DFT results

SrLa4Te5 in I4/mmm by r2SCAN+rVV10 -> mean Bader basin volume (Sr) 19.7 Å³, mean Bader basin volume (La) 25.0 Å³, mean Bader basin volume (Te) 44.4 Å³